Co2AgAl3 (P4/mmm); r2SCAN meta-GGA; DOS near E_F (about ±0.2 eV): 0.493 states/eV per atom
(11-20) Au3Sb2 surface (R-3m), d_slab = 4.0 Å; HSE06 hybrid DFT; DOS near E_F (about ±0.2 eV): 0.314 states/eV per atom
Hf5NbIn2 (I4/mmm), (100) surface, 10.8 Å film; SG4; DOS near E_F (about ±0.2 eV): 1.061 states/eV per atom
(11-20) Mg7Pd2Ag surface (P3m1), d_slab = 4.6 Å; r2SCAN meta-GGA (remark: doubtful); DOS near E_F (about ±0.2 eV): 0.416 states/eV per atom
Fe3GeTe2 (FGT) (P63/mmc), ultrathin sheet, N = 2 layers; r2SCAN+rVV10; DOS near E_F (about ±0.2 eV): 0.425 states/eV per atom; spin polarisation of the electronic states near the Fermi level: 24.25 %; largest local magnetic moment (spin contribution): 2.827 Bohr magnetons
Rh2Co3Ni (P3m1); DFT (PBEsol); DOS near E_F (about ±0.2 eV): 1.199 states/eV per atom; spin polarisation of the electronic states near the Fermi level: -19.06 %; Voigt–Reuss–Hill shear modulus: 116.6 GPa; Young's modulus (Voigt–Reuss–Hill average): 302.2 GPa; elastic modulus C11: 427.2 GPa; elastic modulus C12: 178.3 GPa
(10-11) MgPd6Ga8 surface (R-3), d_slab = 11.8 Å; r2SCAN+SOC; DOS near E_F (about ±0.2 eV): 0.285 states/eV per atom
(100) IrPdGe surface (P4/nmm), d_slab = 5.8 Å; r2SCAN meta-GGA; DOS near E_F (about ±0.2 eV): 0.638 states/eV per atom
(110) MgLaYAg surface (P4mm), d_slab = 5.3 Å; DFT (PBEsol); DOS near E_F (about ±0.2 eV): 0.973 states/eV per atom
MgSc2B6, (10-10) film, about 14 Å thick ({11-20} on the underlying hexagonal axes), with Zr for the outermost Sc; vdW-DF2; DOS near E_F (about ±0.2 eV): 0.299 states/eV per atom
ScIrAl2, (001)-oriented film, roughly 14 angstroms thick, using the ordered phase's crystallographic axes, outermost aluminum atoms replaced by thallium; DFT (PBEsol); DOS near E_F (about ±0.2 eV): 0.648 states/eV per atom
BaZnGe3 (I4mm), (100) surface, 7.1 Å film; BLYP (remark: doubtful); DOS near E_F (about ±0.2 eV): 0.324 states/eV per atom
(110) ordered ScAs0.5Sb0.5 surface (P4/mmm), d_slab = 8.4 Å; DFT (PBEsol); DOS near E_F (about ±0.2 eV): 0.158 states/eV per atom
HfNb2MoC4 (C2/m); HSE06 hybrid DFT; DOS near E_F (about ±0.2 eV): 0.330 states/eV per atom
Mg4Pt2Ga3, (100)-oriented film, roughly 14 angstroms thick, using the ordered phase's crystallographic axes, outermost magnesium atoms replaced by indium; SCAN+rVV10; DOS near E_F (about ±0.2 eV): 0.257 states/eV per atom
(110) BaY4In5 surface (P4/mmm), d_slab = 5.3 Å; DFT (PBEsol) (remark: doubtful); DOS near E_F (about ±0.2 eV): 0.798 states/eV per atom
(110) TiRuFeAl surface (F-43m), d_slab = 4.2 Å; DFT-LDA; DOS near E_F (about ±0.2 eV): 1.024 states/eV per atom; spin polarisation of the electronic states near the Fermi level: -54.95 %; largest local magnetic moment (spin contribution): 1.693 Bohr magnetons
(110) La2RhSn4 surface (Amm2), d_slab = 8.1 Å; DFT-LDA; DOS near E_F (about ±0.2 eV): 0.690 states/eV per atom
Zr2NbIn, (110)-oriented film, thickness ≈ 12 Å, Al substituted for the outermost In; rev-vdW-DF2; DOS near E_F (about ±0.2 eV): 1.152 states/eV per atom
(001) Nb2Sn3 surface (Cmce), d_slab = 14.2 Å; rev-vdW-DF2; DOS near E_F (about ±0.2 eV): 0.645 states/eV per atom
(101) Au8Al surface (I4/mmm), d_slab = 7.2 Å; DFT (PBEsol); DOS near E_F (about ±0.2 eV): 0.383 states/eV per atom
(010) TiNi2CuAl2 surface (Amm2), d_slab = 8.5 Å; DFT-LDA; DOS near E_F (about ±0.2 eV): 0.682 states/eV per atom
(110) HfNbIn surface (I4mm), d_slab = 12.5 Å; DFT (PBEsol); DOS near E_F (about ±0.2 eV): 1.385 states/eV per atom
Fe6PtPdNi2 (P4mm), (110) surface, 3.7 Å film; HSE06 hybrid DFT; DOS near E_F (about ±0.2 eV): 0.247 states/eV per atom; spin polarisation of the electronic states near the Fermi level: -12.73 %; largest local magnetic moment (spin contribution): 3.516 Bohr magnetons